Simulation summary

Crystal & Theory & Remark & Result \\
\hline
a-AlMgBSiOxNy (Al:Mg:B:Si = 61:17:14:8, O:N = 88:12) & r2SCAN+rVV10 & a learned potential made the glass & Born effective charge averaged over Al atoms 2.69 e; Born effective charge averaged over B atoms 2.07 e; Born effective charge averaged over Mg atoms 2.05 e; Born effective charge averaged over N atoms -2.07 e; Born effective charge averaged over O atoms -1.81 e; Born effective charge averaged over Si atoms 3.12 e \\
a-Si₀.₆Sr₀.₂₄Ca₀.₁₆O₁.₆ & r2SCAN+rVV10 & a learned potential made the glass & Born effective charge averaged over Ca atoms 2.34 e; Born effective charge averaged over O atoms -1.75 e; Born effective charge averaged over Si atoms 3.07 e; Born effective charge averaged over Sr atoms 2.43 e \\
a-AlSiOxNy (Al:Si = 74:26, O:N = 89:11) & r2SCAN+rVV10 & a learned potential made the glass & Born effective charge averaged over Al atoms 2.77 e; Born effective charge averaged over N atoms -2.10 e; Born effective charge averaged over O atoms -1.83 e; Born effective charge averaged over Si atoms 3.16 e \\
a-Si–C–N–H (36 at.% Si, 20 at.% C, 28 at.% N and 16 at.% H, density 2.019 g/cm³) & r2SCAN+rVV10 & a learned potential made the glass & Born effective charge averaged over C atoms -1.62 e; Born effective charge averaged over H atoms 0.03 e; Born effective charge averaged over N atoms -2.29 e; Born effective charge averaged over Si atoms 2.69 e \\